Simulation summary

Within DFT-LDA, Li3 Se4 Ta1 (P-43m, #215) is found to have an electron band mass of 1.06 m0.
NaCuF2 (R-3m) was studied in mBEEF, where its electron band mass equals 1.18 m0.
Mo1 O8 W3 (Pm-3m, #221) was studied in r²SCAN, where its electron band mass equals 0.91 m0.
stannite Ag₂ZnGeS₄ was studied in r²SCAN, where its electron band mass equals 0.18 m0.
Within SOGGA, La2 Mg1 O6 Zr1 (R-3, #148) is found to have an electron band mass of 1.87 m0.
Ga1 Li3 O8 P2 (C2/m, #12) was studied in MGGAC, where its electron band mass equals 0.61 m0.
Bi1 Ca2 Rb2 Sb1 (P4mm, #99) was studied in r²SCAN, where its electron band mass equals 0.22 m0.
Within HISS, Ge3 Pb1 Si3 Sn1 (Pm, #6) is found to have an electron band mass of 0.10 m0.